First-principles data

Ti₃AlC₂ deposited on H-terminated diamond(100) | r2SCAN | interface energy per unit area 0.44 J/m²
Bi₂CuSbO₆ (P2₁/c), Cu antisite on the Bi site (CuBi), in the growth environment that most promotes this defect | r2SCAN with HSE06 band edges | defect formation energy with EF halfway between the VBM and CBM 0.18 eV
SrPt₆B₂ (P6/mmm) | r2SCAN | EFG tensor eigenvalue Vzz for Pt 17.6 ×10²¹ V/m² | η of the EFG at Pt 0.19
ZnTe (P6₃mc) | r2SCAN+rVV10 | one-dimensional rms displacement of Zn atoms at 298 K 0.125 Å | one-dimensional rms displacement of Te atoms at 298 K 0.108 Å
BaAu₂Zn₂ (I4/mmm) | r2SCAN | EFG tensor eigenvalue Vzz for Au -9.98 ×10²¹ V/m² | η of the EFG at Au 0.00
LaIr₃Si₇ (R3̄c) | r2SCAN | absolute value of the nuclear quadrupole coupling constant of iridium 275 MHz | highest Ir NQR frequency 149 MHz
Sc₆MnAl₂ (P6̄2m) | r2SCAN | asymptotic Curie temperature 522 K
GdBiO₃ (R3̄) | r2SCAN + SOC | MAE/V -0.12 MJ/m³ | magnetocrystalline anisotropy (MCA) -0.062 meV per magnetic atom